DFT results

crystal; case; theory; remark; result
trilayer with WSe₂ outer layers, a MoSe₂ middle layer and an AbA CaC AbA arrangement; sites lettered from the bottom, anions in capitals, strained to a common lattice; HSE06 on r²SCAN+rVV10 geometries; not checked against measurements; "Γ-point valence band edge referenced to the upper vacuum level -5.416 eV; layer 1 contribution to the VBM (layers counted from the bottom) 26 %; layer 2 contribution to the VBM (layers counted from the bottom) 48 %; layer 3 contribution to the VBM (layers counted from the bottom) 26 %; K-point conduction-band minimum (CBM) measured from the upper-surface vacuum level -3.830 eV; layer-projected weight of the conduction band minimum (CBM) on layer 1 from the bottom 0.00 %"
3L MoS₂/WS₂/WS₂ (bottom → top, AbA CaC AcA); sites lettered from the bottom, anions in capitals, strained to a common lattice; rev-vdW-DF2 with spin-orbit coupling; not checked against measurements; "Γ-point valence band edge referenced to the upper vacuum level -5.439 eV; layer 1 contribution to the VBM (layers counted from the bottom) 19 %; layer 2 contribution to the VBM (layers counted from the bottom) 60 %; layer 3 contribution to the VBM (layers counted from the bottom) 21 %; conduction band edge at a fraction 0.53 of the path from Γ to K with respect to the vacuum level above the slab -4.365 eV; layer-projected weight of the conduction band minimum (CBM) on layer 1 from the bottom 42 %"
rhombohedral-stacked bilayer BN (Ab Bc from bottom to top); under a vertical pressure of 8 GPa, sites lettered from the bottom, anions in capitals; DFT (LDA); not checked against measurements; "E_v vs. top-surface vacuum level -5.865 eV; E_C − E_vac,top -1.698 eV"
monolayer of WS₂ atop a polar Al₂Se₃ monolayer isostructural with α-In₂Se₃; 2×2 on √3×√3 cells, rotated by 30°, the polar layer strained to fit, the polar layer's dipole away from WS2, which lies on its sixfold side; optB86b-vdW; not checked against measurements; "E_v vs. top-surface vacuum level -5.892 eV; E_C − E_vac,top -4.928 eV"
monolayer WS2 on a polar monolayer of CuInP2Se6; 2×2 on 1×1 cells, the polar layer strained to fit, the polar layer's dipole towards WS2, which lies on its side with the Cu; rev-vdW-DF2; not checked against measurements; "E_v vs. top-surface vacuum level -5.522 eV; E_C − E_vac,top -4.464 eV"
5-layer stack of WS2 in AbA BaB CbC BcB CbC stacking; sites lettered from the bottom, anions in capitals; DFT (LDA); not checked against measurements; "E_v vs. top-surface vacuum level -5.255 eV; E_C − E_vac,top -4.332 eV"
a bilayer of MoSSe (S-Mo-Se from the bottom) on MoSe2 in AbA CaC stacking; sites lettered from the bottom, anions in capitals, strained to a common lattice; HSE06 on r²SCAN+rVV10 geometries; not checked against measurements; "valence band edge E_v(K) relative to the vacuum above the top surface -4.919 eV; layer 1 contribution to the VBM (layers counted from the bottom) 100 %; layer 2 contribution to the VBM (layers counted from the bottom) 0.00 %; K-point conduction-band minimum (CBM) measured from the upper-surface vacuum level -3.807 eV; layer-projected weight of the conduction band minimum (CBM) on layer 1 from the bottom 0.00 %; layer-projected weight of the conduction band minimum (CBM) on layer 2 from the bottom 100 %"
NbOI₂-type phase of monolayer NbOI₂; at +2% biaxial strain, relaxed from a polar start; DFT-r2SCAN; not checked against measurements; "E_v vs. top-surface vacuum level -5.503 eV; E_C − E_vac,top -4.208 eV"